1. Bi3Sb3S4Te5 in P1, sheet, 1 layer: SCAN (remark: doubtful) electron affinity (EA) 4.34 eV
2. C2S(001) surface in C2/c, t_film = 14.9 Å: MVS electron affinity (EA) 1.77 eV
3. LaAl₃O₆(001) surface in C2/c, t_film = 5.4 Å: DFT-PBEsol electron affinity (EA) 1.93 eV
4. RbK₂OsO₄(100) surface in I4̄m2, t_film = 6.3 Å: LDA+SOC electron affinity (EA) 3.13 eV
5. Ca₂Zr₃O₈(100) surface in C2/m, t_film = 5.2 Å: DFT-PBEsol electron affinity (EA) 0.86 eV
6. ordered In₀.₇₅Ga₀.₂₅Se₀.₇₅S₀.₂₅, neutral S-on-In antisite defect (next to 1 Ga and 3 Se) in a sheet, calculated in a cell of 32 atoms: HISS (remark: doubtful) electron affinity (EA) 5.10 eV
7. InGa4Sb5 in I-4, (100) surface, 4.9 Å film: hybrid DFT (HSE06) electron affinity (EA) 4.08 eV
8. 16H polytype of cadmium(II) iodide in P6₃mc, two-dimensional (2D) nanosheet, number of layers: 3: HSE06+D3 electron affinity (EA) 3.62 eV
9. NbSe₂Br₂ in C2/m, two-dimensional (2D) nanosheet, 1-layer slab: MS1 electron affinity (EA) 3.92 eV
10. ZrTiSnS6, neutral Sn vacancy in a sheet, 36-atom cell: DFT-PBEsol electron affinity (EA) 5.75 eV
11. calcium metaplumbate(100) surface in Pnma, t_film = 11.8 Å: DFT (r2SCAN) electron affinity (EA) 5.50 eV
12. Sr₂MgS₃(101̄0) surface in P3̄m1, t_film = 3.5 Å: r2SCAN+D3(BJ) electron affinity (EA) 2.53 eV
13. calcium peroxide(100) surface in Pna2₁, t_film = 14.0 Å: SCAN electron affinity (EA) 1.25 eV
14. HgPtCl₆ in C2/m, two-dimensional (2D) nanosheet, 1-layer slab: vdW-DF2 electron affinity (EA) 5.56 eV
15. ordered In₀.₄Al₀.₆P₀.₆Sb₀.₄(112̄0) surface in R3m, t_film = 4.2 Å: DFT (LDA) electron affinity (EA) 3.92 eV
16. Sr₃SSe₂(010) surface in Immm, t_film = 9.2 Å: v2-sregTM electron affinity (EA) 2.13 eV
17. CsCuBr3 in I4/mmm, (100) surface, 11.0 Å film: DFT (r2SCAN) electron affinity (EA) 5.98 eV
18. Cs₂RbAsF₆(110) surface in Fm3̄m, t_film = 10.0 Å: HISS+SOC electron affinity (EA) 1.32 eV
19. LaHCl₂ in R3m, two-dimensional (2D) nanosheet, number of layers: 2: r2SCAN+D3(BJ) electron affinity (EA) 3.24 eV
20. MgPb2Sn2S5 in R3m, (11-20) surface, 8.0 Å film: mBEEF electron affinity (EA) 3.13 eV
21. potassium hexafluorobromate(112̄0) surface in R3̄m, t_film = 11.5 Å: HISS+SOC electron affinity (EA) 4.01 eV
22. In₂GaP₂Sb(010) surface in Imm2, t_film = 18.8 Å: DFT (r2SCAN) electron affinity (EA) 3.83 eV
23. Ag2CdSiS3Se in Cm, (010) surface, 11.7 Å film: DFT-PBEsol electron affinity (EA) 4.53 eV
24. CdZn2Te3 in Imm2, (010) surface, 19.7 Å film: DFT (r2SCAN) electron affinity (EA) 3.69 eV